DFT results

* AlC2Zr3 MAX phase [#194], Sr_{Zr} (6-fold site), substitution level 1/18: SevenNet-l3i5 (machine-learned potential) substitution energy 4.9 eV
* tetragonal NbO4Ru [#113]: GGA-PBEsol volume per atom 11 A^3/atom
* rhombohedral AlCaCuZn [#160], neutral Va_{Ca}, supercell size: 32 atoms, reference: pure elements: r²SCAN formation energy E_f 2.5 eV
* (11-20)-oriented hexagonal AlIn3O6 surface [#187], t_film = 5.1 Å: GGA-PBEsol E_vac − E_CBM 4.8 eV
* In8S2SeTe5, free-standing 2D crystal: r²SCAN E_form -0.5 eV atom⁻¹
* Sr3Ga4 [Immm], (010) surface, 7.1 Å film: PET-OMat-S (machine-learned potential) γ_surf 0.6 J/m^2
* cubic BaInPt4 [#216], neutral He_{i}, supercell of 24 atoms: GGA-PBEsol greatest distance moved by any host atom 0.632 Å
* Nb6Mo5Mn [Immm], neutral Mn-on-Mo antisite (site 1 of 3), 24-atom cell, from the pure elements: GGA-PBEsol formation energy E_f 0.2 eV
* cubic Cl3FrTl [#225], Sn_{Tl} (site 1 of 2), substitution level 1/8: GGA-PBEsol (remark: doubtful) substitution energy -1.1 eV
* rhombohedral O6RuY3 [#148], neutral Cu_{i}, supercell of 40 atoms: r²SCAN total magnetic moment per cell 3 Bohr magnetons, largest local magnetic moment (spin contribution) 1.404 Bohr magnetons
* MnCu2Al Heusler alloy [Fm-3m], (110) surface, 4.1 Å film: LDA density of electronic states g(E) within roughly 0.2 eV on either side of the Fermi level 0.539 states/eV per atom, largest local magnetic moment (spin contribution) 4.183 Bohr magnetons
* (100)-oriented monoclinic Al2In3P5 surface [#5], t_film = 18.1 Å: r²SCAN average nearest-neighbor distance 2.421 Å, z_max − z_min of the slab's atomic positions 17.26 Å, minimum distance between any two atoms 2.282 Å
* triclinic Cl2NbSe2 [#2], free-standing 2D crystal, 2-layer-thick film: rev-vdW-DF2 (remark: doubtful) conduction-band effective mass 3.27 m₀
* tetragonal AlCrMoV3 [#139]: r²SCAN E_form -0.1 eV atom⁻¹
* Co2Pd2PtMn4 [C2/m]: TM (remark: doubtful: it includes the strain energy of another functional's geometry) E_form 0.0 eV atom⁻¹
* (100)-oriented tetragonal CoNi2W surface [#139], t_film = 5.2 Å: HSE03 calculated band gap 0.0 eV